DFT results

| Crystal | System | Theory | Remark | Result |
|---|---|---|---|---|
| hexagonal BN | N–Al defect pair (N_B–Al_B), at the measured lattice, charge -1, spin 1/2, about C1 symmetry, nucleus: N with 3 B at 1.43 to 1.48 Å, 1.48 Å from the atom with the most spin, the higher in isotropic coupling's size of 2 such | DFT-HSE06 | this charge is never the stable one; a lower, rearranged state exists | ¹⁴N isotropic hyperfine coupling constant 10.2 MHz; axial part b of the ¹⁴N hyperfine interaction (A∥ = a_iso + 2b) 2.23 MHz; CQ(¹⁴N) -0.54 MHz; asymmetry of the EFG tensor 0.73; local spin population from Voronoi analysis 0.046 electrons; integrated s spin density inside the atomic PAW sphere 0.003 electrons |
| AlN | Ge–Ca defect pair (Ge_Al–Ca_Al), charge -1, spin 1/2, about C1 symmetry, nucleus: N with 3 Al at 1.86 to 1.87 Å and 1 Ge at 1.97 Å, 1.97 Å from the atom with the most spin | PBEsol on HSE06 geometries | this charge is never the stable one | ¹⁴N isotropic hyperfine coupling constant 64.5 MHz; axial part b of the ¹⁴N hyperfine interaction (A∥ = a_iso + 2b) 6.15 MHz; CQ(¹⁴N) 1.37 MHz; local spin population from Voronoi analysis 0.140 electrons |
| GaN | vacancy–Mn defect pair (V_Ga–Mn_Ga), charge -3, spin 2, about Cs symmetry, nucleus: N with 1 Mn at 1.83 Å and 2 Ga at 1.87 Å, 1.83 Å from the atom with the most spin | r2SCAN on HSE06 geometries | may be spin-contaminated; in a test radical the isotropic part was over 25% off the all-electron value | ¹⁴N isotropic hyperfine coupling constant -0.49 MHz; axial part b of the ¹⁴N hyperfine interaction (A∥ = a_iso + 2b) -3.71 MHz |
| beta-Si3N4 | vacancy–Hf defect pair (V_N–Hf_Si), charge -2, spin 1/2, on the N site with 3 Si at a mean 1.74 Å, about Cs symmetry, nucleus: N with 3 Si at 1.71 to 1.82 Å, 3.84 Å from the atom with the most spin, mean of 2 alike | PBEsol on HSE06 geometries | - | ¹⁴N isotropic hyperfine coupling constant 10.0 MHz; axial part b of the ¹⁴N hyperfine interaction (A∥ = a_iso + 2b) 0.75 MHz; CQ(¹⁴N) -2.16 MHz; local spin population from Voronoi analysis 0.023 electrons |